First-principles data

crystal & symmetry & theory & atomic volume [A^3/atom] \\
\hline
Rb4AsF & R-3m & GGA-PBEsol & 34.5 \\